{"compound": "α-cristobalite SiO2(101) at a hydroxyl coverage of 4.9 nm⁻² (one OH per silanol Si)", "system": "reaction O-Ti(C5H5)(NMe2)2* + H2O → O-Ti(C5H5)(NMe2)(OH)* + HNMe2 (co-reactant's ligand exchange; following O-H* + TiCp(NMe2)3 → O-Ti(C5H5)(NMe2)2* + HNMe2; the grafted Ti is bonded to one O of the surface), 1.63 nm² cell", "method": "RPBE//r2SCAN+rVV10", "remark": "not checked against measurements", "adsorption energy before reaction (negative if bound) [eV]": -0.33, "reaction energy (from the separated reactants to the separated products) [eV]": -1.01, "reaction energy (from the separated reactants to the adsorbed products, before desorption) [eV]": -0.05, "desorption energy of the gaseous product [eV]": -0.95}